According to r²SCAN, ZnCd6Te7 in R3m has a ΔHf of -0.56 eV/atom.